With PBE0-D3(BJ)//ωB97X-D3(BJ), we obtain for the Co(CO)$_{2}$(PH$_{3}$)⁺ + NO + 2e⁻ channel in electron ionization of gas-phase Co(CO)$_{2}$(NO)(PH$_{3}$) (remark: not checked against measurements) a thermodynamic energy threshold E$_{thr}$ at 0 K of 8.38 eV. Calculations on the electron-induced ion-pair dissociation of gaseous Mo(C$_{2}$H$_{4}$)(CO) into C$_{2}$H$_{4}$⁺ and Mo(CO)⁻ with r2SCAN-D4//ωB97X-D3(BJ) (remark: not checked against measurements; a ground state's spin is unsure) yield a thermodynamic energy threshold E$_{thr}$ at 0 K of 11.12 eV. With ωB97M-V//ωB97X-D3(BJ), we obtain for the gas-phase dissociative ionization e⁻ + WH2F2 → WHF2⁺ + H + 2 e⁻ (remark: not checked against measurements; a ground state's spin is unsure) a thermodynamic energy threshold E$_{thr}$ at 0 K of 11.22 eV. Calculations on the gas-phase ion-pair formation e⁻ + TeMeCl → TeCl⁻ + CH3⁺ + e⁻ with CCSD(T)//ωB97X-D3(BJ) (remark: not checked against measurements) yield a thermodynamic energy threshold E$_{thr}$ at 0 K of 9.69 eV. With B2GP-PLYP-D3(BJ)//ωB97X-D3(BJ), we obtain for the gas-phase DEA reaction GaFBr$_{2}$ + e⁻ → GaFBr⁻ + Br (remark: not checked against measurements) a thermodynamic energy threshold E$_{thr}$ at 0 K of 0.53 eV. Calculations on the fragmentation of gaseous C$_{2}$F$_{3}$Br into CFBr and CF$_{2}$⁻ upon electron capture (parent molecule: bromotrifluoroethylene) with r2SCAN-D4//ωB97X-D3(BJ) (remark: not checked against measurements) yield a thermodynamic energy threshold E$_{thr}$ at 0 K of 3.30 eV. With ωB97M-V//ωB97X-D3(BJ), we obtain for dissociative attachment (e + BrCl → Br + Cl⁻, gas phase) (remark: not checked against measurements) a thermodynamic energy threshold E$_{thr}$ at 0 K of -1.43 eV. Calculations on the Ni(CO)⁺ + CO + 2e⁻ channel in electron ionization of gas-phase Ni(CO)$_{2}$ with PBE0-D3(BJ)//ωB97X-D3(BJ) (remark: not checked against measurements) yield a thermodynamic energy threshold E$_{thr}$ at 0 K of 9.27 eV.